m-HfO2, lutetium-vacancy pair (Lu_Hf–V_O), charge 0, spin 1/2, on the O site with 3 Hf at a mean 2.08 Å, about C1 symmetry, nucleus: Lu with 6 O at 2.13 to 2.27 Å, part of the defect, 4.05 Å from the atom with the most spin by DD-PBE0 on HSE06 geometries -> net spin on the atom (in its Voronoi cell) 0.155 electrons